Calculated properties

crystal	space group	system	theory	remark	result
gas-phase dissociation MnCp(CO)(NH3)⁺ → MnCp(NH3) + CO⁺	-	-	ωB97M-V//ωB97X-D3(BJ)	not checked against measurements; a ground state's spin is unsure	D(0 K) 9.56 eV
reaction Al(C2H5)3* → Al(C2H5)2* + C2H5* on Al-terminated γ-TiAl(110) precovered with 6.6 C2H5 per nm²	-	1.37 nm² cell	harmonic transition-state theory on r2SCAN+rVV10//rev-vdW-DF2	the same calculation in rev-vdW-DF2 missed its lab check on clean surfaces' barriers; the barrier may be too high, as the path starts above the reactants' lowest state; the saddle has no imaginary mode on a rigid slab; the surface itself rearranges; the layer rearranges into a higher form than its reference, and a lower one may exist; may include a further rebuilding of the surface; the slab's lower magnetic state isn't used; may be too fast, as any rise to the separated fragments isn't counted	log10(reaction probability per collision from the gas) at 300 °C, site blocking by the layer ignored -28.9
Ga_i in amorphous WN	-	relaxed from the largest voids, mean over sites	RPBE on r2SCAN geometries	not checked against measurements; a learned potential made the glass; the glass settled further at some sites; an estimate, as the glass settled further at some sites	dissolution energy relative to bulk Ga 1.17 eV
free-standing (010) slab of nonpolar orthorhombic (Pbcn) ZrO₂ with 6 cation layers	-	indexed on a 5.0 × 5.6 × 5.2 Å cell, with 1 H2O taken up on each face per 26 Å² cell	one-shot HSE06 on r2SCAN+rVV10 orbitals and geometries	the same calculation in r2SCAN+rVV10 missed its lab check; the Pbcn crystal isn't quite a minimum; the bare film is only metastable; it may have no barrier to the lower form; only metastable	[E(slab + n H₂O) − E(bare slab) − n E(H₂O)]/n -3.124 eV
aqueous-phase scission of the gallium–arsenic bond in Ga(OH)₂(H₂O)-AsH₂ (a molecular model for GaAs) by H₂SO₄	-	3 further explicit waters, etchant at 1 mol/L, its parts already together, a path on which the metal first binds the new group	ωB97M-V/C-PCM//B3LYP-D4	this method missed its lab check; includes the metal's uptake of water; the metal may hold too few waters	ΔG_INT1 vs. separate reactants (bond unbroken, no new ligand other than H2O on the metal, 25 °C) -7.7 kJ/mol
[Fe(H₂O)₆]^3+ + C₅H₇NO₄^2- = [Fe(C₅H₈NO₄)(OH)(H₂O)₃]^+ + 2 H₂O (aqueous)	-	ligand, in any protonation state: L-glutamate	ωB97M-V/C-PCM//B3LYP-D4 with no outer waters	the same calculation in ωB97M-V/SMD missed its lab check	log10 of the stability constant at 25 °C 50.1
cubic boron nitride	-	C_B–S_N complex, charge +1, spin 1/2, about C3v symmetry, nucleus: N with 1 C at 1.46 Å and 3 B at 1.56 to 1.61 Å, 1.46 Å from the atom with the most spin, mean of 3 alike	DD-PBE0 on HSE06 geometries	-	¹⁴N Fermi contact hyperfine constant 5.70 MHz; nitrogen-14 anisotropic hyperfine parameter (A∥ − a)/2 0.64 MHz; CQ(¹⁴N) 2.61 MHz; atomic spin population (Voronoi partitioning) 0.004 electrons
ruthenium aluminide	Pm3̄m, #221	randomly placed Rh atoms on Ru sites, 6.1 per 100 lattice sites, or 12% of the Ru sites	PBEsol	-	crystal density 8.07 g/cm3; volume change relative to the perfect crystal with the same number of lattice sites (uncertainty at least 0.5 percentage points) 0.0 %